Simulation summary

Formula  Space group  Case  Functional  Remark  Result
elementary step Ru(CH₂CHCH₂)* + * → Ru(CH₂CCH₂)* + H* on Ru(0001)  -  -  rev-vdW-DF2  -  TS C···H distance (bond cleavage) 1.57 Å; rigid-slab imaginary frequency at the first-order saddle point, given as a positive number 823 1/cm; net Bader charge on the adsorbate in the activated complex -0.48 e; zero-point energy correction to the forward activation energy -0.23 eV
La-doped wurtzite GaN with La on 16.7% of cation sites  -  (0001) film, equibiaxial strain -3%, one SQS realization (Ga₄₀La₈N₄₈), single polarization domain  DFT (LDA)  not checked against measurements  elastic constant C11 285 GPa; elastic constant C12 163 GPa; elastic constant C13 124 GPa; elastic constant C33 325 GPa; elastic constant C44 56 GPa
amorphous InGaZnO₄ generated with a cooling rate of 270 K/ps  -  Zn atom (bonded to 5 O; 2.66 Å from the defect) at interstitial H (charge +1; as a hydroxyl; nearest metals In at 2.5 Å, Zn at 2.5 Å, Zn at 2.7 Å, Zn at 2.7 Å and In at 2.7 Å)  DFT-r2SCAN  not checked against measurements; a learned potential made the glass; without the cell's charged background, about 0.2 eV higher per unit of positive charge; with the core hole its sign may differ  initial-state Zn 1s core-level binding energy shift relative to the Zn average in the defect-free film -0.11 eV; ΔEB(Zn 1s, initial state) with respect to the same site in the defect-free cell 0.26 eV
a-SiCN:H (39 at.% H, Si₃₆N₂₂C₂₈H₅₄)  -  reaction Si-N + HF → Si-F + H-N of one molecule with one Si-N bond, for cleavage of one typical 1.72 Å bond between the attacked Si center with 3 N and 1 C ligands and a leaving N shared by 1 H and 2 Si at 118 and 128 degrees to that bond  PBE0-D3(BJ) on r2SCAN+rVV10 geometries  barely checked against measurements; the glass is a bond-switching model; other bonds change too; probably about 0.2 eV too low, to judge by coupled cluster on molecules; the highest of 3 saddles; a higher saddle may lie on the way  transition-state energy relative to the gas-phase molecule and pristine glass 0.78 eV; reaction barrier measured from the molecule's most stable state beside the bond 1.08 eV
polar dissociation of an isolated POCl₂ molecule to POCl⁺ and Cl⁻ by electron impact  -  -  ωB97M-V//ωB97X-D3(BJ)  not checked against measurements  thermochemical threshold at 0 K 9.01 eV
adlayer of C₆H₆ on Al-terminated γ-TiAl(110)  -  simulation cell of 1.37 nm² in the surface plane  RPBE//rev-vdW-DF2  not checked against measurements  mean adsorption energy (per adsorbate, negative for favorable adsorption) at a surface density of 0.7 nm⁻² 0.19 eV; mean adsorption energy (per adsorbate, negative for favorable adsorption) at a surface density of 1.5 nm⁻² 0.20 eV; mean adsorption energy (per adsorbate, negative for favorable adsorption) at a surface density of 2.2 nm⁻² 0.19 eV; mean adsorption energy (per adsorbate, negative for favorable adsorption) at a surface density of 2.9 nm⁻² 0.21 eV
amorphous In-Zn-O with In:Zn = 1:3  -  Zn atom (neighbours O at 1.94, 2.00 and 2.00 Å; nearest metal Zn at 2.84 Å; 1.94 Å from the defect) with the most spin in its sphere at an O vacancy (charge +1; the missing O was bonded to 1 In and 3 Zn; nearest metals Zn at 1.9 Å, Zn at 2.0 Å, Zn at 2.1 Å, In at 2.2 Å and Zn at 3.1 Å)  LAK on r2SCAN geometries  a learned potential made the glass; it may ionize in a larger cell; this form is never the stable one in HSE06  s contribution to the local spin moment in the PAW sphere 0.064 electrons; p-projected spin density integrated over the atomic PAW sphere 0.059 electrons; d contribution to the atomic spin moment inside the PAW sphere -0.006 electrons
cubic cobalt disilicide (CoSi₂)  Fm3̄m  Ru atom occupying a Si lattice site  RPBE  not checked against measurements  defect formation energy relative to the lowest-energy Ru site at the Co-rich limit where a native defect becomes spontaneous 0.79 eV; defect formation energy relative to the lowest-energy Ru site at the Si-rich limit where a native defect becomes spontaneous 1.67 eV; formation energy above that of the most favorable Ru site, for chemical potentials at the middle of their allowed range 1.01 eV